Computed values

## ThP2N4 [C2]
r2SCAN results
electron density-of-states effective mass: 2.9 m₀
conduction-band effective DOS at 300 K: 1.2e+20 cm^-3
gap to the next-higher conduction band: 0.20 eV
effective mass of holes: 1.4 m₀
density-of-states mass md* for holes: 2.0 m₀
300 K effective density of valence-band states NV: 7.2e+19 cm^-3

## Sr2ThHfP4 [P2/m]
r2SCAN+rVV10 results
average volume of strontium atoms by Bader partitioning: 19.0 Å³
average volume of thorium atoms by Bader partitioning: 21.6 Å³
average volume of hafnium atoms by Bader partitioning: 14.4 Å³
average volume of phosphorus atoms by Bader partitioning: 31.6 Å³